* tetragonal SrTiO3 (I4/mcm), missing Ti atom complexed with a substitutional La impurity at the Sr site (v_Ti–La_Sr), charge state -3: r2SCAN (remark: such values missed their lab check, which had only other elements) initial-state Ti 2p core-level binding-energy shift relative to the perfect crystal, averaged over 2 atoms 3.3 Å from the defect center -0.52 eV, Sr 3d initial-state CLS (binding-energy scale, perfect-crystal reference) of one atom at a distance of 4.0 Å from the defect centre 0.08 eV, initial-state Ti 2p core-level binding-energy shift relative to the perfect crystal, averaged over 3 atoms 4.9 Å from the defect center -0.63 eV